Task: estimate the r2SCAN+rVV10 result for a C atom (in C5H9O2; bonded to 2 O and C) of reacted tBuCOOH (split into C5H9O2 (on Si) and H (on O)) on dried amorphous SiO2, with strained, exposed Si and 1.4 free OH per nm² (coverage 0.69 per nm²) (remark: one small patch, and a learned potential made the glass; the surface is metastable, as it has a lower form; other products may be lower).
Answer: minimum bond distance r_min(C–O) 1.21 Å, largest bonded C–O distance 1.35 Å, C-C bond distance 1.51 Å and height along the surface normal, measured from the adsorbate-free slab's topmost heavy atom 0.9 Å

Task: estimate the PBEsol result for N at the coincidence interface of Mo(110) with N-terminated WC-type TaN(0001) (one impurity atom per 1.05 nm², near-coincidence match of 15:14 surface cells, in-plane rotation 0.4°, misfit accommodated by straining TaN 1.4% and -0.7%) (remark: the same calculation in r2SCAN missed its lab check; an idealized interface, with no sites tried inside the TaN; the fracture surfaces are metastable).
Answer: ΔW_sep per solute atom (Rice-Wang), solute on the Mo fracture surface, negative for embrittlement -0.45 eV

Q: What does ωB97M-V/SMD//B3LYP-D4 give for the aqueous cleavage of the Si-N bond of Si(NHSiH3)2(OH)-NHSiH3 (a cluster model of silicon nitride) by two HF (3 further explicit waters, etchant at 1 mol/L, its parts already together, associative path) (remark: this method missed its lab check)?
A: The ΔG of the reactant complex vs. separated reactants (25 °C) is 18.9 kJ mol⁻¹, the Gibbs free energy of the first transition state (Si-F bond formation and H transfer) relative to the separated reactants at 25 °C is 39.6 kJ mol⁻¹, the Gibbs energy of the addition intermediate at 25 °C measured from the isolated reactants is -0.5 kJ mol⁻¹, the Gibbs free energy change ΔG on going from the separated reactants to the second TS (Si–N scission) at 25 °C is 0.3 kJ mol⁻¹ and the Gibbs energy ΔG of the post-reactive complex relative to the reactants at infinite separation (25 °C) is -53.9 kJ mol⁻¹.

Q: What does r2SCAN on r2SCAN+rVV10 geometries give for reacted GeH4 (split into GeH3 (on Mo) and H (on Mo)) on Mo(110)-(2×1) with 0.5 ML of O in threefold hollow sites (adsorbed at an areal density of 0.89/nm²) (remark: other products may be lower)?
A: The work function with the adsorbate present is 5.00 eV.